DFT results

At the r²SCAN level, Si$_{\mathrm{Hf}}$–Va$_{\mathrm{O}}$ in monoclinic ordered Hf$_{0.5}$Zr$_{0.5}$O$_2$ (space group Pc) (polar orthorhombic phase, Hf and Zr in alternate (001) planes, charge 0, on the O site with 2 Hf at 2.04 to 2.13 Å and 1 Zr at 2.17 Å, atom: Si with 3 O at 1.69 to 1.84 Å and 1 Hf at 2.92 Å, part of the defect) shows a Bader charge of Si (ground state) of 1.79 e.
At the r²SCAN level, As$_{\mathrm{Si}}$–Va$_{\mathrm{O}}$ in alpha-quartz silicon dioxide (total magnetization (μB): 1 for q = 0, 0 for q = -1) (remark: such values missed their lab check) shows a relaxation energy (charge 0, from the geometry of charge -1) of 1.51 eV, a Huang Rhys factor (charge 0, from the geometry of charge -1) of 53, an effective phonon energy (charge 0, along the 0/-1 configuration coordinate) of 23 meV, a relaxation energy (charge -1, from the geometry of charge 0) of 1.57 eV, a Huang Rhys factor (charge -1, from the geometry of charge 0) of 52 and an effective phonon energy (charge -1, along the 0/-1 configuration coordinate) of 25 meV.
According to r2SCAN+rVV10, the reaction O-H* + MoO2Br2 → O-MoOBr2(OH)* on OH-terminated a-MoO$_3$ (4.1 OH/nm²) as a model for molybdenum native oxide (surface cell area 1.46 nm²) (remark: this method missed its lab check on barriers; from a constrained structure, not a true saddle; one patch of a glass that a learned potential made) has an activation barrier (from the adsorbed state) of 0.54 eV and a transition-state energy (relative to the separated reactants) of -0.43 eV.
At the PBE0-D3(BJ) level, the gas-phase reaction W(NEt2)5 → W(NHEt)(NEt2)4 + C2H4 (remark: not checked against measurements) shows a reaction enthalpy at 298 K of 50.5 kJ/mol and a reaction entropy at 298 K and 1 bar of 184 J/(mol K).
At the optB88-vdW//r2SCAN+rVV10 level, (cyclopentadienyl)tris(dimethylamido)hafnium adsorbed on a full inhibitor layer of methanesulfonic acid (bound by MeSO3H → CH3SO3* + ½ H2; 5.4 per nm²) on bare Cu(111) (1.48 nm² cell) (remark: not checked against measurements; the reference layer relaxed to a lower form) shows a molecular adsorption energy (negative if bound) of -0.93 eV.
At the r²SCAN level, a Zn atom (bonded to 5 O at 1.90 to 2.42 Å) in non-crystalline In–Ga–Zn oxide with [In]:[Ga]:[Zn] = 5:1:3 (quenched, defect-free, sample ID 4) (remark: such values missed their lab check; a learned potential made the glass) shows a quadrupole coupling C_Q of ⁶⁷Zn of -26.0 MHz and a field-gradient asymmetry η of 0.57.
At the a collision-limit estimate on ωB97M(2)//PBE0-D3(BJ) level, the gas-phase reaction InCl2(NH2) → InCl(NH2) + Cl (remark: not checked against measurements) shows a log10 of an upper bound on the high-pressure rate constant in s⁻¹ (200 °C) of -24.6, a log10 of an upper bound on the high-pressure rate constant in s⁻¹ (300 °C) of -17.3 and a log10 of an upper bound on the high-pressure rate constant in s⁻¹ (400 °C) of -12.2.
At the RPBE on rescaled PBEsol geometries level, the (375) surface plane of cobalt disilicide (CoSi$_2$) (structure: fluorite (C1), reconstruction: none, vicinal to: (111), terrace termination: full Si-Co-Si layer, edge termination: second lowest in PBEsol energy at mid-range μ, least coordinated atom: Si (CN 5), composition: stoichiometric) (remark: not checked against measurements) shows a work function of 4.75 eV.